{"compound": "Re adatom on single-layer 1T-PtSe2", "system": "unreacted with the surface", "method": "HSE06+D3(BJ)//r2SCAN+rVV10", "remark": "the same calculation in r2SCAN+rVV10 missed its lab check; rests on an intact structure that is metastable against reacting with the surface", "E_b = E_slab + E_atom − E_slab+atom [eV]": 1.80}
{"compound": "one Pd atom adsorbed on clean p(2×2)-reconstructed Si(100) with asymmetric dimers", "system": "unreacted with the surface", "method": "rev-vdW-DF2", "remark": "the same calculation in r2SCAN+rVV10 missed its lab check; an atom lies within the surface; the intact adatom is only metastable", "E_b = E_slab + E_atom − E_slab+atom [eV]": 3.89}
{"compound": "a single Ru adatom on bare rutile TiO2(110)", "system": "unreacted with the surface", "method": "HSE06+D3(BJ)//r2SCAN+rVV10", "remark": "the same calculation in r2SCAN+rVV10 missed its lab check; the intact adatom is only metastable; depends on the slab's thickness", "E_b = E_slab + E_atom − E_slab+atom [eV]": 2.30}
{"compound": "one Mg atom adsorbed on α-cristobalite SiO2(101) with a surface F density of 4.9 nm⁻²", "system": "unreacted with the surface", "method": "rev-vdW-DF2", "remark": "the same calculation in r2SCAN+rVV10 missed its lab check", "E_b = E_slab + E_atom − E_slab+atom [eV]": 0.13}
{"compound": "one tantalum atom adsorbed on the bare (0001) face of β-phase Si3N4", "system": "unreacted with the surface", "method": "PBEsol", "remark": "the same calculation in r2SCAN+rVV10 missed its lab check; the intact adatom is only metastable; the surface is metastable, as it has a lower form", "E_b = E_slab + E_atom − E_slab+atom [eV]": 8.95}
{"compound": "Mn adatom on bare RuO2(110)", "system": "unreacted with the surface", "method": "PBEsol", "remark": "the same calculation in r2SCAN+rVV10 missed its lab check; the slab's magnetism may be an artefact", "E_b = E_slab + E_atom − E_slab+atom [eV]": 3.97}
{"compound": "single Co adatom on bare C54-TiSi2(001)", "system": "reacted surface configurations included", "method": "r2SCAN+rVV10", "remark": "this method missed its lab check; may include a change of the surface itself; it reacts with the surface, and a lower structure may well be missing; the thin slab distorts; the surface is metastable, as it has a lower form", "E_b = E_slab + E_atom − E_slab+atom [eV]": 5.31}